Calculated properties

Q: What does PET-OMAD-S (machine-learned potential) give for PbSnNa₂I₆ (P4/m, #83)?
A: The ΔEf is -0.9 eV/atom.

Q: What does LAK give for Bi₃PdPt₂Lu₃ (Imm2, #44) (remark: doubtful: it includes the strain energy of another functional's geometry)?
A: The ΔEf is -0.9 eV/atom.